| Formula | Space group | System | Theory | Remark | Result |
|---|---|---|---|---|---|
| amorphous SiO<sub>2</sub> surface with Si-CH<sub>3</sub> species at an areal density of 4.1 nm⁻² | - | O atom (in a molecule with no bond to the surface; bonded to C and Hf) of intact adsorbed Hf(MeCp)2Me(OMe), at a coverage of 0.69/nm² | PBEsol ΔSCF on r2SCAN+rVV10 geometries | its lab check passed, but had no case like this; one small patch, and a learned potential made the glass | core-level O 1s binding-energy shift (relative to the substrate's own line) -1.68 eV |
| individual Fe atom on the (0001) surface of Os | - | - | GGA-PBEsol | the same calculation in r2SCAN+rVV10 missed its lab check on metal adatoms | adsorption energy from the free atom (negative if bound) -5.145 eV |
| AlN(10-10) with OH on all top-layer Al sites and H on all top-layer N sites, one per site | - | recoil ejection of Al(OH) from the surface, Al(OH) recoiling as a unit along the outward normal, bound to the surface by 3 Al–N bonds, its Al initially 2.16 Å below the uppermost atom, 0.93 nm² supercell at 0 K | r²SCAN | not checked against measurements | frozen-atom removal energy (to take neutral Al(OH) far away with every atom frozen) 9.78 eV |
| short-circuited TiN(111)/ZrO<sub>2</sub>(001)/TiN(111) capacitor with a polar Pca2_1 film and Ti-terminated electrodes | - | 10 cation planes thick, rock-salt TiN strained to fit the film, abrupt single-domain model, polarization counted from cubic fluorite, at the interface that the polarization points toward | r2SCAN+rVV10 | not checked against measurements; the film reconstructed here | distance from the film's outermost cations to the electrode's first plane 2.60 Å; buckling of the electrode's first plane 0.28 Å; Bader charge of the nearer half of the electrode 5.72 e/nm²; mean Bader charge of the film's outermost O -1.42 e; greatest height of the film's O beyond its outermost cations 1.52 Å |
| ordered Hf<sub>0.5</sub>Zr<sub>0.5</sub>O<sub>2</sub> | Pc, monoclinic | Sr<sub>Hf</sub>-C<sub>O</sub> complex, polar orthorhombic phase, Hf and Zr in alternate (001) planes, charge 0, on the O site with 2 Zr at 2.04 to 2.16 Å and 1 Hf at 2.13 Å, atom: C with 2 O at 1.50 to 1.51 Å and 2 Zr at 2.12 to 2.25 Å, part of the defect | r2SCAN ΔSCF | such values missed their lab check | core-level C 1s binding-energy shift (relative to C on O's site at charge -2) 5.08 eV; initial-state part of the C 1s shift (relative to C on O's site at charge -2) 4.46 eV; final-state (screening) part of the C 1s shift (relative to C on O's site at charge -2) 0.62 eV |
| bare Rh(111) | - | ordered monolayer of the amine C6H7N (R-NH2 → RNH2*, R = phenyl), 3.22 molecules per nm², 1 per cell | rev-vdW-DF2 | this kind of calculation missed its lab check; such changes were mostly too negative | change in work function on coating -2.15 eV |
| wurtzite zinc monoxide | - | V<sub>Zn</sub>-Ag<sub>Zn</sub> complex, q = +1, S = 1, approximate C1 symmetry | DD-PBE0 on HSE06 geometries | the ground state is unsure | net spin on all the Ag atoms 0.01 electrons; net spin on all the O atoms 1.96 electrons; net spin on all the Zn atoms 0.04 electrons |
| reaction Ru(chd)(CO)3* → Ru(CO)3* + chd* on Al-terminated RuAl(100) precovered with 22.3 Ru per nm² | - | 1.61 nm² cell, chd: 1,3-cyclohexadiene | rev-vdW-DF2 | the barrier may be too high, as the path starts above the reactants' lowest state; the program warned about an electronic state; the search may have missed a lower arrangement of the layer | Ru-C distance in the transition state (breaking bond) 2.47 Å; magnitude of the transition state's imaginary frequency (rigid slab) 112 cm-1; net Bader charge on the adsorbate in the transition state -1.22 e; zero-point correction to the forward barrier 0.03 eV |